Simulation summary

## monoclinic HfO2 in P21/c, Si on Hf's site, net spin 0 μB at charge 0 and 1 μB at charge -1, in a metastable form at charge 0
HSE06 results
remark: one vibration describes it poorly; the host also self-traps holes; such values missed their lab check
emission width at 0 K (hole capture at charge -1): 0.43 eV